At the HSE06 level, Cs3Te2S (P-62m) shows a calculated least direct gap of 1.72 eV, a calculated band gap with spin-orbit coupling of 1.13 eV and a calculated least direct gap with spin-orbit coupling of 1.53 eV.
According to HSE06, Hg(AsF6)Cl (C2) has a calculated least direct gap of 3.79 eV, a calculated band gap with spin-orbit coupling of 3.67 eV and a calculated least direct gap with spin-orbit coupling of 3.75 eV.